Computed values

Within DFT-PBEsol, ZrTi2N3 (P4/mmm) is found to have a C33 of 593.4 GPa, a C44 of 145.7 GPa, a Poisson's ratio (Voigt–Reuss–Hill average) of 0.232, a speed of sound (longitudinal, polycrystalline) of 9.163 km s⁻¹, a transverse acoustic velocity vT in polycrystalline form of 5.412 km s⁻¹ and a θD from elastic constants of 821.4 K. trigonal GeSi3Sn2 (P3m1) was studied in DFT-PBEsol, where its C33 equals 137.0 GPa, its C44 equals 36.92 GPa, its Poisson's ratio (Voigt–Reuss–Hill average) equals 0.241, its Vickers hardness predicted by an empirical model equals 6.182 GPa, its speed of sound (longitudinal, polycrystalline) equals 5.250 km s⁻¹ and its transverse acoustic velocity vT in polycrystalline form equals 3.066 km s⁻¹. Within DFT-PBEsol, tetragonal Au5V (P4/mmm) (remark: not the ground state; doubtful) is found to have a C33 of 207.1 GPa, a C44 of 43.78 GPa, a Poisson's ratio (Voigt–Reuss–Hill average) of 0.410, a speed of sound (longitudinal, polycrystalline) of 3.589 km s⁻¹, a transverse acoustic velocity vT in polycrystalline form of 1.404 km s⁻¹ and a θD from elastic constants of 186.8 K. tetragonal Mg3Pd4Ta (P4/mmm) was studied in DFT-PBEsol, where its C33 equals 154.3 GPa, its C44 equals 81.16 GPa, its Poisson's ratio (Voigt–Reuss–Hill average) equals 0.303, its speed of sound (longitudinal, polycrystalline) equals 4.711 km s⁻¹, its transverse acoustic velocity vT in polycrystalline form equals 2.506 km s⁻¹ and its θD from elastic constants equals 334.1 K.